DFT results

Compound & Symmetry & Case & Method & Remark & Ionization potential [eV] & experimental value \\
\hline
triclinic NaSO$_4$(001) & P$\bar{1}$ & d$_{slab}$ = 11.5 Å & LDA & - & 7.17 & - \\
Ga3TeSeS & - & Al replacing Ga (next to 1 Ga, 1 S and 2 Te) in a sheet, 5.56% Al & r2SCAN & doubtful & 5.51 & - \\
MgCdSe2 & Cm & (010) surface, 4.3 Å film & PBEsol & - & 6.10 & - \\
trigonal RbGeSbBr$_6$(11$\bar{2}$0) & P312 & d$_{slab}$ = 3.6 Å & PBEsol+D3(BJ) & - & 5.83 & - \\
BAs & - & (110) film, about 12 Å thick & PBEsol & - & 5.12 & - \\
hexagonal LiBaP(11$\bar{2}$0) & P6$_3$/mmc & d$_{slab}$ = 11.2 Å & HSEsol & - & 3.35 & - \\
half-Heusler HfPtPb(110) & F$\bar{4}$3m & d$_{slab}$ = 4.5 Å & r2SCAN & - & 3.91 & - \\
monoclinic Pb$_3$SSe$_2$(100) & P2$_1$/m & d$_{slab}$ = 14.8 Å & optPBE-vdW & - & 5.01 & - \\
CdZn4Se3Te2 & Imm2 & (010) surface, 8.4 Å film & N12-SX & - & 5.40 & - \\
Ba2Sr2P2O & I4/mmm & (100) surface, 9.6 Å film & PBEsol & - & 2.28 & - \\
Na3SmBr6 & R-3 & (11-20) surface, 3.7 Å film & PBEsol & - & 6.01 & - \\
monoclinic Ba$_2$Ag$_2$S$_2$Se(001) & C2/m & d$_{slab}$ = 11.9 Å & rev-vdW-DF2 & - & 4.55 & - \\
ZrBrCl & - & selenium replacing chlorine in a sheet, x_Se = 8.33% & PBEsol & doubtful & 4.46 & - \\
HgGa4Sb4Te & R3m & (11-20) surface, 6.5 Å film & HSE06 & - & 5.07 & - \\
Rb$_2$TeO$_2$F$_4$ & - & (110) surface slab, approximately 10 Å in thickness, {10-10}-oriented in the parent hexagonal frame, cesium in place of the outermost rubidium & PBEsol & - & 5.42 & - \\
trigonal SrMg$_5$P$_4$(11$\bar{2}$0) & P$\bar{3}$m1 & d$_{slab}$ = 8.4 Å & r²SCAN+D3(BJ)-ATM & - & 4.47 & - \\
SrThBr$_6$ & - & 2D sheet & PBEsol & - & 6.60 & - \\
tetragonal AlSb (aluminum antimonide) & P4$_2$/mnm & (110) slab, d$_{slab}$ = 13.3 Å & r2SCAN & - & 5.15 & AlSb (F-43m): ionisation energy = 5.15 eV (single crystal, (110) face, photoelectric threshold) \\
monoclinic ZrSnO$_4$(001) & C2/c & d$_{slab}$ = 7.6 Å & r2SCAN & - & 6.72 & - \\
InRhF6 & C2/m & sheet, 2 layers & r²SCAN-L & - & 7.25 & - \\
trigonal CdCo$_2$F$_6$(10$\bar{1}$0) & P$\bar{3}$1m & d$_{slab}$ = 13.4 Å & BLYP & - & 5.09 & - \\
rhombohedral CdInSbS(11$\bar{2}$0) & R3m & d$_{slab}$ = 4.4 Å & PBEsol & - & 5.33 & - \\
In3Ga2P4Sb & Cm & (010) surface, 8.2 Å film & TM & - & 5.17 & - \\
tetragonal LaAgOSe(100) & P4/nmm & d$_{slab}$ = 8.2 Å & LDA & - & 4.00 & - \\